compound  system  method  remark  result
clean (110)-oriented RuAl surface  reacted Br2 (split into 2 × Br (on Ru)), 1.00 nm⁻² coverage  r²SCAN on r²SCAN+rVV10 geometries  other products may be lower  work function with the adsorbate 4.83 eV
single Cu adatom on the Ta_0.75Pb_0.25 top layer of Ta(110)  -  r²SCAN+rVV10  this method missed its lab check on metal adatoms; the added element's arrangement is assumed  adsorption energy from the free atom (negative if bound) -3.647 eV
the gas-phase dissociative ionization e⁻ + CH2FCF3 → CF3CHF⁺ + H + 2 e⁻  parent molecule: 1,1,1,2-tetrafluoroethane  B2GP-PLYP-D3(BJ)//ωB97X-D3(BJ)  this method's mean absolute error is over its lab check's limit  thermochemical threshold energy at 0 K 13.89 eV
clean amorphous InGaZnO4  surface O atom (bonded to Ga, Zn and In, and to Mo of the adsorbate; 1.9 Å below the adsorbate-free surface's top heavy atom) beside intact adsorbed MoO2Cl2, 0.86 nm⁻² coverage  r²SCAN ΔSCF on r²SCAN+rVV10 geometries  its lab check passed, but had no case like this; one small patch, and a learned potential made the glass; partly dissociated, with a bond stretched by over 18%; at best metastable, as a reacted form is lower  core-level O 1s binding energy (from the vacuum level of the adsorbate-free surface, calibrated to one measured line) 536.34 eV; core-level O 1s binding-energy shift (relative to the substrate's own line) 0.30 eV; initial-state part of the O 1s shift (relative to the substrate's own line) 0.36 eV; final-state (screening) part of the O 1s shift (relative to the substrate's own line) -0.06 eV